Q: What does r²SCAN give for orthorhombic ScTiPd4 (No. 63)?
A: The mean atomic volume is 15.8 Å3/atom.

Q: What does r²SCAN give for MgHf2Al3 (P63/mmc)?
A: The mean atomic volume is 18.0 Å3/atom.

Task: estimate the r²SCAN result for Ca3In2Sn4 (C2/m).
Answer: mean atomic volume 29.2 Å3/atom

Q: What does r2SCAN+U+rVV10 give for monoclinic KNaFe2I8 (No. 12)?
A: The mean atomic volume is 42.3 Å3/atom.